First-principles data

Calculations on Na on Ti's site in cubic SrTiO3 [Pm-3m] with r²SCAN yield a Bader charge of the Na atom (defect charge +1) of 0.87 e.
With r²SCAN, we obtain for a Na dopant on a Ba site (Na_Ba) in rhombohedral TiBaO3 [R3m, rhombohedral] a Bader charge of the Na atom (defect charge +1) of 0.90 e and a Bader charge of the Na atom (defect charge -1) of 0.90 e.